Computed values

HSE run on ScHfSn (space group P4/nmm), (100) surface, 12.5 Å film (remark: doubtful: it includes the strain energy of another functional's geometry) finished: E_surf = 1.7 J/m²
r²SCAN run on hexagonal Cu3La2Si (space group P63/mmc, #194) finished: E_f = -0.3 eV/atom
SOGGA11 run on cubic rubidium nickel fluoride (space group Pm-3m, #221), Rb_i^{0}, cell size N_atoms = 30 (remark: doubtful) finished: total spin magnetic moment of the cell = 0.001 μ_B, maximum local spin moment = 1.453 μ_B
r²SCAN+SOC run on orthorhombic Al3Au2Hf2RhZr(010) surface (space group Amm2, #38), 11.6 Å thick film finished: work function φ = 3.7 eV